Computed values

[transition-state theory on r²SCAN+rVV10] organosilicate glass (SiCOH) with one methyl group to three Si (modelled as Si30C10O55H30), one HCl molecule, at one cell's bottleneck, centred 1.31 Å from the nearest atom of the undisturbed glass, closest contact H to H 2.37 Å (remark: not checked against measurements; the glass is a bond-switching model; may hold only below about 10^5 Pa; what the saddle joins is unconfirmed; a lower path may be missing; the top is approximate, as no saddle converged; uncertain by an order of magnitude or more; a real film may be far more permeable): log10 of the permeability in mol/(m s Pa) (that cell's, dilute gas, 25 °C) = -24.2
[transition-state theory on rev-vdW-DF2 on r²SCAN+rVV10 geometries] amorphous organosilicate dielectric (SiCOH) containing one -CH3 group per silicon atom (simulated as Si₂₂C₂₂O₃₃H₆₆), one Xe atom (remark: not checked against measurements; the glass is a bond-switching model; uncertain by an order of magnitude or more; a real film may be far more permeable; in some cells what the saddle joins is unconfirmed, or the barrier is only a lower bound for its path, or one of the path's saddles is unconfirmed, so the barrier may be too low, or a lower path may be missing, or the top is approximate, as no saddle converged): log10 of the permeability in mol/(m s Pa) (dilute gas, 25 °C, median over 5 cells) = -23.0, log10 of the permeability in mol/(m s Pa) (dilute gas, 200 °C, median over 5 cells) = -19.7, log10 of the permeability in mol/(m s Pa) (dilute gas, 400 °C, median over 5 cells) = -18.0
[transition-state theory on r²SCAN+rVV10] hydrogenated amorphous silicon, with 10% H (modelled as H12Si108), one H2 molecule, at one cell's bottleneck, in a ring of 15 Si atoms, centred 1.4 Å from the nearest atom of the undisturbed glass, closest contact H to H 1.62 Å (remark: not checked against measurements; a learned potential made the glass; for the intact gas, which may also react with the glass; uncertain by an order of magnitude or more; a real film may be far more permeable): log10 of the permeability in mol/(m s Pa) (that cell's, dilute gas, 25 °C) = -28.5, log10 of the permeability in mol/(m s Pa) (that cell's, dilute gas, 200 °C) = -22.6, log10 of the permeability in mol/(m s Pa) (that cell's, dilute gas, 400 °C) = -19.6
[transition-state theory on r²SCAN+rVV10] low-density amorphous SiO₂, one N2 molecule, at one cell's bottleneck, in a ring of 9 Si and 9 O atoms, centred 2.59 Å from the nearest atom of the undisturbed glass, closest contact N to O 2.79 Å (remark: not checked against measurements; the glass is a bond-switching model; one of the path's saddles is unconfirmed, so the barrier may be too low; uncertain by an order of magnitude or more; a real film may be far more permeable): log10 of the permeability in mol/(m s Pa) (that cell's, dilute gas, 25 °C) = -14.0, log10 of the permeability in mol/(m s Pa) (that cell's, dilute gas, 200 °C) = -13.9, log10 of the permeability in mol/(m s Pa) (that cell's, dilute gas, 400 °C) = -13.8, log10 of the permeability in mol/(m s Pa) (that cell's, dilute gas, 900 °C) = -13.5
[transition-state theory on rev-vdW-DF2 on r²SCAN+rVV10 geometries] amorphous SiC:H dielectric whose H atomic fraction is 42% (represented by Si₄₀C₄₄H₆₀), one CO2 molecule (remark: not checked against measurements; the glass is a bond-switching model; for the intact gas, which may also react with the glass; uncertain by an order of magnitude or more; a real film may be far more permeable; in some cells the barrier is only a lower bound for its path): log10 of the permeability in mol/(m s Pa) (dilute gas, 25 °C, median over 5 cells) = -48.9, log10 of the permeability in mol/(m s Pa) (dilute gas, 200 °C, median over 5 cells) = -36.7, log10 of the permeability in mol/(m s Pa) (dilute gas, 400 °C, median over 5 cells) = -30.5
[transition-state theory on r²SCAN+rVV10] OSG (SiCOH) with two methyl groups per three Si atoms (modeled as Si₂₇C₁₈O₄₅H₅₄), one Kr atom, at one cell's bottleneck, centred 2.53 Å from the nearest atom of the undisturbed glass, closest contact Kr to H 2.77 Å (remark: not checked against measurements; the glass is a bond-switching model; uncertain by an order of magnitude or more; a real film may be far more permeable): log10 of the permeability in mol/(m s Pa) (that cell's, dilute gas, 25 °C) = -17.4, log10 of the permeability in mol/(m s Pa) (that cell's, dilute gas, 200 °C) = -16.1, log10 of the permeability in mol/(m s Pa) (that cell's, dilute gas, 400 °C) = -15.3
[transition-state theory on r²SCAN+rVV10] amorphous Si4O5N2, one NH3 molecule (remark: not checked against measurements; a learned potential made the glass; uncertain by an order of magnitude or more; a real film may be far more permeable; in some cells a lower path may be missing, or one of the path's saddles is unconfirmed, so the barrier may be too low): log10 of the permeability in mol/(m s Pa) (dilute gas, 200 °C, median over 5 cells) = -27.0, log10 of the permeability in mol/(m s Pa) (dilute gas, 400 °C, median over 5 cells) = -23.6, log10 of the permeability in mol/(m s Pa) (dilute gas, 900 °C, median over 5 cells) = -20.1
[transition-state theory on rev-vdW-DF2 on r²SCAN+rVV10 geometries] SiBCN (amorphous, 8 at% H, model formula Si₂₈B₂₄N₅₄C₈H₁₀), one H2 molecule (remark: not checked against measurements; the glass is a bond-switching model; for the intact gas, which may also react with the glass; uncertain by an order of magnitude or more; a real film may be far more permeable): log10 of the permeability in mol/(m s Pa) (dilute gas, 25 °C, median over 5 cells) = -21.9, log10 of the permeability in mol/(m s Pa) (dilute gas, 200 °C, median over 5 cells) = -18.7, log10 of the permeability in mol/(m s Pa) (dilute gas, 400 °C, median over 5 cells) = -17.0
[transition-state theory on r²SCAN+rVV10] Si₄₆N₃₂C₂₆H₂₈ model of a-SiCN:H at 21 at% H, one Kr atom (remark: not checked against measurements; the glass is a bond-switching model; uncertain by an order of magnitude or more; a real film may be far more permeable): log10 of the permeability in mol/(m s Pa) (dilute gas, 25 °C, median over 5 cells) = -73.6, log10 of the permeability in mol/(m s Pa) (dilute gas, 200 °C, median over 5 cells) = -51.7, log10 of the permeability in mol/(m s Pa) (dilute gas, 400 °C, median over 5 cells) = -40.7
[transition-state theory on r²SCAN+rVV10] hydrogen-free a-SiOC containing 9 at.% carbon (Si₄₂C₁₀O₆₄ cell), one Kr atom, at one cell's bottleneck, in a ring of 9 Si and 9 O atoms, centred 2.46 Å from the nearest atom of the undisturbed glass, closest contact Kr to O 2.66 Å (remark: not checked against measurements; the glass is a bond-switching model; may hold only below about 10^4 Pa; uncertain by an order of magnitude or more; a real film may be far more permeable): log10 of the permeability in mol/(m s Pa) (that cell's, dilute gas, 25 °C) = -29.2
[transition-state theory on r²SCAN+rVV10] non-crystalline Al₂SiO₅, one H2O molecule, at one cell's bottleneck, in a ring of 4 Al, 2 Si and 6 O atoms, centred 1.58 Å from the nearest atom of the undisturbed glass, closest contact H to O 1.35 Å (remark: not checked against measurements; a learned potential made the glass; for the intact gas, which may also react with the glass; a lower path may be missing; uncertain by an order of magnitude or more; a real film may be far more permeable): log10 of the permeability in mol/(m s Pa) (that cell's, dilute gas, 200 °C) = -32.6, log10 of the permeability in mol/(m s Pa) (that cell's, dilute gas, 400 °C) = -27.8, log10 of the permeability in mol/(m s Pa) (that cell's, dilute gas, 900 °C) = -22.7
[transition-state theory on r²SCAN on r²SCAN+rVV10 geometries] Si₅₂N₅₆H₁₆ model of Si-rich a-SiN:H with 13% hydrogen content, one H2O molecule (remark: not checked against measurements; the glass is a bond-switching model; may hold only below about 10^4 Pa; for the intact gas, which may also react with the glass; may be too low, as a cell with no path isn't counted; uncertain by an order of magnitude or more; a real film may be far more permeable): log10 of the permeability in mol/(m s Pa) (dilute gas, 25 °C, median from one cell) = -91.8
[transition-state theory on r²SCAN+rVV10] hydrogenated amorphous carbon (a-C:H) with 36% H (modelled as C96H54), one HCl molecule, at one cell's bottleneck, in a ring of 17 C atoms, centred 1.51 Å from the nearest atom of the undisturbed glass, closest contact H to C 1.92 Å (remark: not checked against measurements; the glass is a bond-switching model; for the intact gas, which may also react with the glass; uncertain by an order of magnitude or more; a real film may be far more permeable): log10 of the permeability in mol/(m s Pa) (that cell's, dilute gas, 200 °C) = -42.5, log10 of the permeability in mol/(m s Pa) (that cell's, dilute gas, 400 °C) = -34.5
[transition-state theory on r²SCAN+rVV10] amorphous SiO2 with one OH group to six Si (modelled as Si36O75H6), one He atom, at one cell's bottleneck, in a ring of 7 Si and 7 O atoms, centred 2.19 Å from the nearest atom of the undisturbed glass, closest contact He to O 2.42 Å (remark: not checked against measurements; the glass is a bond-switching model; uncertain by an order of magnitude or more; a real film may be far more permeable): log10 of the permeability in mol/(m s Pa) (that cell's, dilute gas, 25 °C) = -16.1, log10 of the permeability in mol/(m s Pa) (that cell's, dilute gas, 200 °C) = -15.0, log10 of the permeability in mol/(m s Pa) (that cell's, dilute gas, 400 °C) = -14.3
[transition-state theory on r²SCAN+rVV10] FSG (SiOF) with 7 at.% F (modeled as Si₃₆F₈O₆₈), one H2O molecule, at one cell's bottleneck, in a ring of 7 Si and 7 O atoms, centred 2.08 Å from the nearest atom of the undisturbed glass, closest contact H to O 2.17 Å (remark: not checked against measurements; the glass is a bond-switching model; may hold only below about 10^4 Pa; one of the path's saddles is unconfirmed, so the barrier may be too low; uncertain by an order of magnitude or more; a real film may be far more permeable): log10 of the permeability in mol/(m s Pa) (that cell's, dilute gas, 25 °C) = -16.5
[transition-state theory on r²SCAN+rVV10] Si₃₆N₂₂C₂₈H₅₄ model of a-SiCN:H at 39 at% H, one H2O molecule, at one cell's bottleneck, in a ring of 13 Si, 10 C and 3 N atoms, centred 1.92 Å from the nearest atom of the undisturbed glass, closest contact H to H 1.95 Å (remark: not checked against measurements; the glass is a bond-switching model; for the intact gas, which may also react with the glass; uncertain by an order of magnitude or more; a real film may be far more permeable): log10 of the permeability in mol/(m s Pa) (that cell's, dilute gas, 200 °C) = -16.9, log10 of the permeability in mol/(m s Pa) (that cell's, dilute gas, 400 °C) = -16.1
[transition-state theory on r²SCAN+rVV10] amorphous SiOCN with 11% H (modelled as Si40O40N18C10H14), one CO2 molecule, at one cell's bottleneck, in a ring of 10 Si, 3 C and 7 O atoms, centred 1.48 Å from the nearest atom of the undisturbed glass, closest contact O to H 2.06 Å (remark: not checked against measurements; the glass is a bond-switching model; may hold only below about 10^3 Pa; for the intact gas, which may also react with the glass; uncertain by an order of magnitude or more; a real film may be far more permeable): log10 of the permeability in mol/(m s Pa) (that cell's, dilute gas, 25 °C) = -26.4
[transition-state theory on r²SCAN on r²SCAN+rVV10 geometries] non-crystalline InGaZnO₄, one H2 molecule (remark: not checked against measurements; a learned potential made the glass; for the intact gas, which may also react with the glass; uncertain by an order of magnitude or more; a real film may be far more permeable; in some cells a lower path may be missing, or the gas reacts beyond the saddle): log10 of the permeability in mol/(m s Pa) (dilute gas, 25 °C, median over 5 cells) = -47.2, log10 of the permeability in mol/(m s Pa) (dilute gas, 200 °C, median over 5 cells) = -34.9, log10 of the permeability in mol/(m s Pa) (dilute gas, 400 °C, median over 5 cells) = -28.6
[transition-state theory on PBE0-D3(BJ) on r²SCAN+rVV10 geometries] non-crystalline HfO₂, one Ne atom (remark: not checked against measurements; a learned potential made the glass; uncertain by an order of magnitude or more; a real film may be far more permeable; in some cells the gas only turns or shifts at the saddle, or a lower path may be missing): log10 of the permeability in mol/(m s Pa) (dilute gas, 25 °C, median over 5 cells) = -65.9, log10 of the permeability in mol/(m s Pa) (dilute gas, 200 °C, median over 5 cells) = -46.6, log10 of the permeability in mol/(m s Pa) (dilute gas, 400 °C, median over 5 cells) = -36.9
[transition-state theory on r²SCAN+rVV10] organosilicate glass (SiCOH) with CH2 as a quarter of its bridges (modelled as Si32C16O48H32), one HCl molecule, at one cell's bottleneck, centred 1.45 Å from the nearest atom of the undisturbed glass, closest contact H to O 1.93 Å (remark: not checked against measurements; the glass is a bond-switching model; what the saddle joins is unconfirmed; a lower path may be missing; the top is approximate, as no saddle converged; uncertain by an order of magnitude or more; a real film may be far more permeable): log10 of the permeability in mol/(m s Pa) (that cell's, dilute gas, 200 °C) = -20.9, log10 of the permeability in mol/(m s Pa) (that cell's, dilute gas, 400 °C) = -19.2
[transition-state theory on r²SCAN+rVV10] borophosphosilicate glass (BPSG) with 3 B and 2 P atoms per 14 Si atoms (Si₂₈B₆P₄O₇₅ cell), one Ar atom, at one cell's bottleneck, in a ring of 7 Si, 1 B and 8 O atoms, centred 1.64 Å from the nearest atom of the undisturbed glass, closest contact Ar to B 2.52 Å (remark: not checked against measurements; the glass is a bond-switching model; uncertain by an order of magnitude or more; a real film may be far more permeable): log10 of the permeability in mol/(m s Pa) (that cell's, dilute gas, 25 °C) = -41.5, log10 of the permeability in mol/(m s Pa) (that cell's, dilute gas, 200 °C) = -31.3, log10 of the permeability in mol/(m s Pa) (that cell's, dilute gas, 400 °C) = -26.2, log10 of the permeability in mol/(m s Pa) (that cell's, dilute gas, 900 °C) = -21.0
[transition-state theory on PBE0-D3(BJ) on r²SCAN+rVV10 geometries] non-crystalline AlN, one Ar atom (remark: not checked against measurements; a learned potential made the glass; uncertain by an order of magnitude or more; a real film may be far more permeable; in some cells a lower path may be missing, or one of the path's saddles is unconfirmed, so the barrier may be too low): log10 of the permeability in mol/(m s Pa) (dilute gas, 25 °C, median over 5 cells) = -133.8, log10 of the permeability in mol/(m s Pa) (dilute gas, 200 °C, median over 5 cells) = -89.7, log10 of the permeability in mol/(m s Pa) (dilute gas, 400 °C, median over 5 cells) = -67.3
[transition-state theory on PBE0-D3(BJ) on r²SCAN+rVV10 geometries] non-crystalline HfAl₂O₅, one He atom (remark: not checked against measurements; a learned potential made the glass; uncertain by an order of magnitude or more; a real film may be far more permeable): log10 of the permeability in mol/(m s Pa) (dilute gas, 25 °C, median over 5 cells) = -41.0, log10 of the permeability in mol/(m s Pa) (dilute gas, 200 °C, median over 5 cells) = -30.8, log10 of the permeability in mol/(m s Pa) (dilute gas, 400 °C, median over 5 cells) = -25.7
[transition-state theory on r²SCAN+rVV10] non-crystalline Si₂N₂O, one Ne atom, at one cell's bottleneck, in a ring of 5 Si, 4 N and 1 O atoms, centred 2.07 Å from the nearest atom of the undisturbed glass, closest contact Ne to N 2.31 Å (remark: not checked against measurements; a learned potential made the glass; uncertain by an order of magnitude or more; a real film may be far more permeable): log10 of the permeability in mol/(m s Pa) (that cell's, dilute gas, 25 °C) = -43.8, log10 of the permeability in mol/(m s Pa) (that cell's, dilute gas, 200 °C) = -32.9, log10 of the permeability in mol/(m s Pa) (that cell's, dilute gas, 400 °C) = -27.3, log10 of the permeability in mol/(m s Pa) (that cell's, dilute gas, 900 °C) = -21.7
[transition-state theory on r²SCAN+rVV10] hydrogenated amorphous silicon nitride (SiN:H) with 20% H (modelled as Si44N62H26), one Ar atom, at one cell's bottleneck, in a ring of 9 Si and 9 N atoms, centred 1.69 Å from the nearest atom of the undisturbed glass, closest contact Ar to H 2.23 Å (remark: not checked against measurements; the glass is a bond-switching model; uncertain by an order of magnitude or more; a real film may be far more permeable): log10 of the permeability in mol/(m s Pa) (that cell's, dilute gas, 25 °C) = -41.4, log10 of the permeability in mol/(m s Pa) (that cell's, dilute gas, 200 °C) = -31.3, log10 of the permeability in mol/(m s Pa) (that cell's, dilute gas, 400 °C) = -26.2